Compound  Space group  Functional  Result
Ba2 F1 N2  C2/c  r²SCAN  elastic constant C46 -2.2 GPa
As3 Ti5  Pnma  r²SCAN  elastic constant C11 201 GPa; elastic constant C12 128 GPa; elastic constant C13 94.5 GPa; elastic constant C22 228 GPa; elastic constant C23 100 GPa; elastic constant C33 227 GPa